crystal & space group & functional & volumetric mass density [g cm⁻³] & average nearest-neighbor distance [Å] & length of lattice vector a [Å] & b lattice parameter [Å] & unit-cell parameter c [Å] & average distance between Se and its 6 nearest neighbours [Å] \\
\hline
Ca$_{4}$GeTe$_{3}$Se$_{2}$ & P1 & HSE06 & 4.345 & 2.916 & 6.247 & 7.522 & 7.550 & 3.045 \\